{"formula": "Si–N bond cleavage in Si(OH)3-NH2 (silicon nitride cluster model) via acid hydrolysis with aqueous H3O⁺", "case": "3 further explicit waters, etchant at 1 mol/L, associative path", "xc": "ωB97M-V/SMD//B3LYP-D4", "remark": "this method missed its lab check; ωB97M-V's Si-N barriers are far below those from measured etch rates", "ΔG‡ at 25 °C (maximum rise in G from the reactants or any prior minimum) [kJ/mol]": 29.0, "log10 of the Eyring rate constant per bond (s⁻¹) at 25 °C and 1 M etchant": 7.7, "per-bond log_10(k_TST/L mol⁻¹ s⁻¹) at 25 °C in the dilute limit": 9.9}
{"formula": "gaseous Hf(NMe2)3(StBu)", "xc": "PBE0-D3(BJ)", "shortest Hf-N distance, centre to ligand [Å]": 2.019, "longest Hf–N distance from central atom to ligand [Å]": 2.036, "d(Hf-S), centre to ligand [Å]": 2.453, "IAO net atomic charge on the central hafnium atom [e]": 1.28, "net Bader charge on the Hf center [e]": 2.38}
{"formula": "gas-phase dissociative electron attachment e⁻ + ZnEt2(thf) → ZnEt(thf)⁻ (as loosely held pieces) + C2H5", "case": "thf: tetrahydrofuran", "xc": "r2SCAN-D4//ωB97X-D3(BJ)", "remark": "not checked against measurements", "thermochemical threshold Eth(0 K) [eV]": 1.94}
{"formula": "gallium zinc oxide (amorphous, 1 Ga per 5 Zn)", "case": "interstitial H (charge 0; as H on metal; nearest metals Zn at 1.7 Å, Zn at 1.7 Å, Ga at 2.9 Å, Zn at 3.0 Å and Zn at 3.1 Å)", "xc": "LAK on r2SCAN geometries", "remark": "not checked against measurements; a learned potential made the glass; the structure isn't a minimum in HSE06; this form is never the stable one in HSE06", "In, Ga and H hyperfine-induced ESR width (SD of the full spectrum about its centre) [mT]": 6.3, "root-mean-square width of the entire electron spin resonance spectrum arising from indium, gallium and hydrogen hyperfine interactions (neglecting the nucleus that broadens it most) [mT]": 1.0, "spin-density participation ratio normalised to a cell of about 150 atoms": 0.086}
{"formula": "gaseous MoF5(NHtBu)", "case": "name: (tert-butylamido)pentafluoromolybdenum", "xc": "ωB97X-D3(BJ)", "Hirshfeld charge q(Mo) [e]": 1.04, "minimum Hirshfeld charge on a single F atom [e]": -0.24, "maximum F partial atomic charge (Hirshfeld) [e]": -0.18, "Hirshfeld charge on the tert-butylamido ligand [e]": 0.08}
{"formula": "O2 on bare wurtzite-structured ZnO(10-10)", "case": "coverage 0.75 per nm², intact", "xc": "ωB97M-V//r2SCAN+rVV10", "remark": "not checked against measurements", "adsorption energy (negative if bound) [eV]": -0.19}
{"formula": "solid Ta(C7H7)(C5H4Me) (C7H7 has SMILES C1=CC=C[CH-]C=C1)", "case": "molecular crystal, space group P21/c, 4 formula units per primitive cell", "xc": "rev-vdW-DF2", "remark": "this method missed its lab check on differences between like compounds; this functional's sublimation energies depend on the pseudopotentials", "static-lattice sublimation energy [kJ/mol]": 106.8, "ΔH_subl at 298 K (est., static energy less 2RT) [kJ/mol]": 101.8, "static sublimation energy without molecular relaxation [kJ/mol]": 107.9, "intramolecular energy change on going from the crystal conformation to the relaxed gas-phase conformation [kJ/mol]": -1.2}
{"formula": "β-silicon nitride", "case": "Si-on-N antisite, on the N site with 3 Si neighbours at a mean 1.74 Å, net spin 1 μB at charge 0 and 0 μB at charge -1, in a metastable form at charge 0", "xc": "HISS", "remark": "one charge is never the lowest (negative U)", "ΔQ (0/-1) [amu^½ Å]": 3.45, "max. atomic displacement, 0/-1 [Å]": 0.55}
{"formula": "reaction Rh(acac)(cod)* → Rh(CH3C(O)CHC(CH2)O)(cod)* + H* on Rh(111) precovered with 5.7 NH per nm²", "case": "1.57 nm² cell, acac: acetylacetonate, cod: 1,5-cyclooctadiene", "xc": "RPBE//rev-vdW-DF2", "remark": "the reactant is unbound in this method, so this means little", "activation barrier relative to the adsorbed reactant [eV]": 3.20}
{"formula": "single gas-phase pair of neutral O and K atoms", "case": "lowest electronic state found, relative to the separate atoms", "xc": "scalar-relativistic ωB97M-V", "remark": "not checked against measurements", "interatomic potential at 0.8 Å [eV]": 74.53, "interatomic potential at 0.9 Å [eV]": 42.67, "interatomic potential at 1 Å [eV]": 24.98, "interatomic potential at 1.1 Å [eV]": 15.00, "interatomic potential at 1.2 Å [eV]": 9.183, "interatomic potential at 1.3 Å [eV]": 5.542}
{"formula": "missing O atom with Cl added, near the boundary of amorphous HfO2 on amorphous In2O3", "case": "0.6 Å into the amorphous In2O3 from interface 1", "xc": "HISS", "remark": "one site in one model; a lower structure may be missing; not checked against measurements", "detachment energy of chlorine as a free atom when the Fermi level lies at the valence band edge of amorphous In2O3 [eV]": 0.00, "Cl binding energy with EF at midgap of a-In2O3 (free-atom reference, positive = bound) [eV]": 1.48}
{"formula": "oxygen vacancy in amorphous In–Zn–O (In:Zn = 1:5)", "case": "mean over 4 sites with 2 In + 2 Zn around the O site, Fermi level at the conduction band minimum, against ½O2", "xc": "DFT-HSE06", "remark": "a learned potential made the glass; not checked against measurements", "formation energy in charge state +2 [eV]": 2.98}
{"formula": "amorphous Ga2O3", "case": "Ga atom (bonded to 4 O; to 5 O without the defect; 2.66 Å from the defect) at interstitial H (charge +1; as a hydroxyl; nearest metals Ga at 2.4 Å, Ga at 2.4 Å, Ga at 2.7 Å, Ga at 2.7 Å and Ga at 2.7 Å)", "xc": "HSE06 on r2SCAN geometries", "remark": "such values missed their lab check; a learned potential made the glass", "nuclear quadrupole coupling constant C_Q of ⁷¹Ga [MHz]": 19.1}
{"formula": "gas-phase reaction Ru(CO)4(py) → Ru(CO)3(py) + CO", "case": "py: pyridine", "xc": "PBE0-D3(BJ)", "d_reactant(Ru-C), leaving ligand [Å]": 1.939, "total Wiberg-Mayer bond index to the leaving ligand": 0.82, "relaxed force constant of the bond that breaks [N/m]": 224, "QTAIM charge of the leaving ligand in the reactant [e]": -0.24, "vertical electronic dissociation energy (unrelaxed fragments) [kJ/mol]": 184}
{"formula": "amorphous InGaZnO4 of low density (4.75 g/cm³)", "case": "Ga atom (neighbours O at 1.86, 1.86 and 1.89 Å; H at 1.57 Å; nearest metal In at 2.97 Å; 1.57 Å from the defect) at an O vacancy holding one H (charge +1; as H on metal; the missing O was bonded to 2 In and 1 Ga; nearest metals Ga at 1.7 Å, In at 2.1 Å, Zn at 3.3 Å, In at 3.4 Å and In at 3.6 Å)", "xc": "LAK on r2SCAN geometries", "remark": "such values missed their lab check; a learned potential made the glass; includes a lasting rearrangement of the glass", "nuclear quadrupole coupling constant C_Q of ⁷¹Ga [MHz]": -17.5, "EFG tensor asymmetry": 0.34}
{"formula": "diamond-cubic Ge", "sg": "Fd-3m", "case": "O on Ge's site, charge -1, 1 unpaired electron, O relaxed off the site, like an interstitial beside a vacancy", "xc": "DFT-r2SCAN", "O off-centering distance d_off [Å]": 1.06}
{"formula": "the first transition state in the aqueous cleavage of the Ti-N bond of Ti(OH)3-NHTi(OH)3 (a cluster model of the oxidised surface of a nitride of Ti) by NH3", "case": "3 further explicit waters, etchant at 1 mol/L, a path on which the metal first binds the new group; at this point: Ti-N forms", "xc": "B3LYP-D4/C-PCM", "length of the Ti–N bond to the leaving group [Å]": 2.050, "absolute value of the imaginary frequency [1/cm]": 166, "length of the partially formed Ti-N bond [Å]": 3.069, "angle of the bond being formed to the leaving-group bond [°]": 78}
{"formula": "substitutional Cl on the O site in amorphous In-Ga-O (In:Ga = 1:1)", "case": "mean over sites", "xc": "DD-PBE0", "remark": "a learned potential made the glass; not checked against measurements; the sites that gave a value needn't be typical", "ΔE_rxn of O vacancy filling (½Cl2 reference, charge 0 → +1, EF = EC, negative when favored) [eV]": -1.42}
{"formula": "a C dangling bond (backed by three Si) near the interface of SiO2 on the polar faces of 4H-SiC", "case": "0.8 Å into the 4H-SiC from interface 2, the C face, (000-1), of 4H-SiC against SiO2, total charge 0, reaction: C• + H2 → C-H + H", "xc": "DFT-HSE06", "remark": "one path at one site in one model; the H2 is bound to the site; the released atom ends up bonded, not free; a doubtful saddle; no saddle lies above both ends; this method missed its lab check", "ΔE‡ (forward) [eV]": 0.00, "back-reaction barrier, Eb,rev [eV]": 0.98}
{"formula": "dissociative electron attachment to gas-phase RuF(CO) yielding Ru(CO)⁻ + F", "xc": "r2SCAN-D4//ωB97X-D3(BJ)", "remark": "not checked against measurements", "thermochemical threshold Eth(0 K) [eV]": 3.22}
{"formula": "Si(100)-(2×1) with two H per dimer, one on each dimer atom", "case": "reaction Si-H* + TiI4 → Si-I* + TiHI3, 1.18 nm² cell", "xc": "r2SCAN+rVV10", "Si–I separation at the saddle point for the bond that forms [Å]": 2.63, "Ti–H separation at the saddle point for the bond that forms [Å]": 1.76, "Si–H separation at the saddle point for the bond that breaks [Å]": 2.05, "Ti–I separation at the saddle point for the bond that breaks [Å]": 2.84, "lower bound on the imaginary frequency along the reaction coordinate at the transition state [1/cm]": 66, "zero-point energy difference between the transition state and the separated reactants [eV]": -0.04}
{"formula": "the gas-phase dissociative ionization e⁻ + RhH(OAc)2 → RhH(OAc) + OAc⁺ (rearranged) + 2 e⁻", "xc": "PBE0-D3(BJ)//ωB97X-D3(BJ)", "remark": "not checked against measurements", "thermochemical threshold Eth(0 K) [eV]": 11.85}
{"formula": "N dangling bond (back-bonded to two Si atoms) with added H near the Si3N4/Si(001) interface", "case": "0.6 Å into the amorphous Si3N4 from interface 2", "xc": "DFT-HSE06", "remark": "one site in one model", "total spin moment in charge state 0 [μ_B]": 0.00}
{"formula": "gas-phase reaction Sb(OSiMe3)3 → Sb(OSiMe3)2 + OSiMe3", "xc": "CCSD(T)//PBE0-D3(BJ)", "remark": "not checked against measurements", "bond dissociation enthalpy at 298 K [kJ/mol]": 409.7}